{"compound": "MnCuGa", "system": "(112̄0) surface slab, ~8 Å thick, outermost Cu replaced by Li", "method": "PBEsol+DMFT", "long-time d-shell moment in the paramagnet (maximum over sites) [Bohr magnetons]": 3.387, "instantaneous d-shell moment (maximum over sites) [Bohr magnetons]": 3.552}
{"compound": "Sr₂CdO₃", "space_group": "P3̄m1", "method": "MS-B86bl", "calculated band gap E_g [eV]": 2.50}
{"compound": "Mg₃Y₃IrZn₂", "space_group": "P6̄2m", "system": "(101̄0)-oriented surface, 12.3 Å thick film", "method": "r²SCAN", "workfunction [eV]": 3.03}
{"compound": "MnNi₂Zn", "space_group": "I4/mmm", "system": "(100)-oriented surface, 7.5 Å thick film", "method": "WC", "workfunction [eV]": 4.30}
{"compound": "Sn3SeTe2", "space_group": "P-3m1", "system": "Cl substituting for Se, 1 in 4", "method": "CAM-B3LYP", "maximum local spin moment [Bohr magnetons]": 0.049}
{"compound": "SrAl₂Ge₂O₈", "space_group": "P3̄", "method": "r²SCAN", "formation energy per atom [eV per atom]": -2.67}
{"compound": "ScInS₂", "space_group": "P6₃/mmc", "system": "(112̄0)-oriented surface, 5.5 Å thick film", "method": "GGA-PBEsol", "surface energy σ [J m⁻²]": 0.73}
{"compound": "TaNb₂MoW₂", "space_group": "C2/m", "method": "WC", "remark": "doubtful: it includes the strain energy of another functional's geometry", "TaNb₂Mo₃–TaNb₂W₃ mixing energy (P2/m endmembers as reference) [meV atom⁻¹]": -1.430}